First-principles data

With r²SCAN, we obtain for bismuth diffusion by exchange with a vacancy in TaSi2 (P6222) (on Si's site, paired with a vacancy of Si) a Bader charge on Bi in the most stable configuration of -0.26 e, a magnetic moment of Bi in the lowest-energy state of 0 μ_B, a defect relaxation volume in the ground state of 10.6 Å^3, a nearest bismuth-tantalum separation in the lowest-energy state of 2.67 Å and a nearest bismuth-silicon separation in the lowest-energy state of 2.74 Å.

With r²SCAN, we obtain for an excess Bi atom in non-crystalline TaC (relaxed from the largest voids, mean over sites) (remark: a learned potential made the glass) a Q_B(Bi), relaxed site of -0.14 e, a QTAIM atomic volume of Bi at the equilibrium position of 23.2 Å^3, an atomic magnetic moment of Bi at a local energy minimum of 0 μ_B and a relaxed NN distance around Bi of 2.55 Å.